{"compound": "beta-Si3N4", "system": "interstitial Ag atom, net charge +1 e", "method": "r²SCAN", "N Bader charge averaged over 3 atoms located 2.4 Å from the center of the defect [e]": -2.26, "Si Bader charge averaged over 3 atoms located 2.7 Å from the center of the defect [e]": 3.07, "N Bader charge averaged over 6 atoms located 2.8 Å from the center of the defect [e]": -2.30, "Si Bader charge averaged over 3 atoms located 3.1 Å from the center of the defect [e]": 3.08}
{"compound": "dried amorphous SiO2, with strained, exposed Si and 1.4 free OH per nm²", "system": "N atom (in C9H24N3Zr; bonded to 2 C and Zr; N-C 1.45 to 1.47 Å, N-Zr 2.12 Å) of reacted Zr(NEtMe)4 (split into C9H24N3Zr (on O and Si) and C3H8N (on Si)), coverage 0.69 per nm²", "method": "r2SCAN on r2SCAN+rVV10 geometries", "remark": "one small patch, and a learned potential made the glass; the surface is metastable, as it has a lower form; other products may be lower", "Bader charge on N in the ground state [e]": -1.28, "Bader charge on N in the core-hole state, including the charge of the hole [e]": -1.21, "adsorbate's uptake of Bader electrons in response to core ionisation (overstates the charge transfer)": 0.16}